Computed values

| Formula | Method | Remark | Energy of reaction with all species adsorbed separately [eV] |
|---|---|---|---|
| cyclo[C(CHO)CHCHCHCH]* → cyclo[C(CO)CHCHCHCH]* + H* on Rh(100) | RPBE//rev-vdW-DF2 | not checked against measurements | -0.10 |